First-principles data

According to HSE06 on r²SCAN geometries, an O atom (bonded to 1 Ga and 3 Zn; 3.24 Å from the defect) at an O vacancy holding one H (charge -1; as H on metal; the missing O was bonded to 3 In; nearest metals In at 2.1 Å, In at 2.6 Å, In at 2.6 Å, Ga at 2.6 Å and Ga at 3.1 Å) in amorphous mixed oxide of indium, gallium and zinc in the atomic proportions 2:1:3 (remark: such values missed their lab check; a learned potential made the glass; the structure isn't a minimum in HSE06; it may ionize in a larger cell; metals trap two of the electrons, and in HSE06 such forms are almost never as stable as charge +1) has an electric quadrupole coupling constant C_Q of the O-17 nucleus of -1.30 MHz.
At the rev-vdW-DF2 level, an ordered monolayer of the thiol C12H10S (R-SH → RS* + ½ H2, R = biphenyl-4-yl) on pristine Al(111) (1-molecule cell, 3.63 molecules/nm²) (remark: this kind of calculation missed its lab check; such tilts were far too large) shows a θ_tilt of the chains (vs surface normal) of 43 degrees.
According to r²SCAN+rVV10, a single Rh adatom on hydroxylated monoclinic HfO2(-111), with 2.3 terminal OH and 2.3 bridging OH per nm² (no reaction with the surface) (remark: this method missed its lab check; may include a change of the surface itself) has an energy released on adsorbing a free atom from vacuum (positive if exothermic) of 2.85 eV.
According to r²SCAN ΔSCF, an O atom (bonded to 2 Ta at 1.90 to 2.05 Å with an angle of 130°; 1.8 Å from the defect's centre; 3.2 Å into the amorphous Ta2O5 from the electrode's outer plane) at an O vacancy (1.9 Å into the amorphous Ta2O5 from the electrode's outer plane) in a stack of TiN(001)/a-Ta2O5/TiN(001) stack with 5.2 extra O atoms per nm² (remark: atoms' shifts narrowly missed their lab check; one small model of the interface; a lower structure may be missing; the shift's zero is unsure by a few tenths of an eV) has an O 1s binding energy minus its average over sites 3 to 5.5 Å from the metal in amorphous Ta2O5 without the defect of -0.25 eV.
At the r²SCAN+rVV10 level, an Ta adatom on monolayer 1H-MoS2 (free-standing, one S vacancy in the upper face) under 4% biaxial tension (adsorption from the upper side, relaxed) shows a net Bader charge of Ta of 1.13 e, a μ_Ta (Hirshfeld) of 0.02 μB, a M_tot of 1 μB, a closest Ta–Mo distance of 2.52 angstrom and a closest Ta–S distance of 2.54 angstrom.
According to PBE0-D3(BJ)//ωB97X-D3(BJ), an intermediate in the gas-phase ligand-exchange reaction Ta(CH3)2Cl3 + Al(CH3)3 → Ta(CH3)3Cl2 + Al(CH3)2Cl (S = 0, new bonds formed and old bonds not yet broken) (remark: not checked against measurements) has an enthalpy at 298 K with respect to the infinitely separated reactants of -36.0 kJ mol⁻¹.
At the r²SCAN+rVV10 level, an unsupported (101) nanosheet comprising 6 cationic layers of t-Hf0.5Zr0.5O2 (P42/nmc) (indexed on a 3.6 × 3.6 × 5.2 Å cell, Hf and Zr in alternate planes, with 2 H2O taken up on each face, doped with 2 Y for Hf and 1 O vacancy per 45 Å² cell, dopants in the middle layers) (remark: not checked against measurements; sensitive to the arrangement of H; the k-mesh can miss a band edge) shows an E_vac − E_VBM at the face with the higher vacuum level before doping of 6.89 eV, a vacuum level minus VBM at the face whose vacuum level was lower before doping of 6.34 eV, a χ, face with the higher vacuum level pre-doping of 2.68 eV, an electron affinity at the face with the lower pre-doping vacuum level of 2.12 eV and a theoretical bandgap energy (counting any surface states) of 4.21 eV.
At the ωB97M-V//ωB97X-D3(BJ) level, the gas-phase ligand exchange Ti(N(CH3)2)4 + SiH2Cl2 → TiH(N(CH3)2)3 + SiHCl2N(CH3)2 (remark: not checked against measurements) shows a TS enthalpy at 298 K relative to separated reactants (singlet pathway, step 2 of 2) of 15.4 kJ mol⁻¹.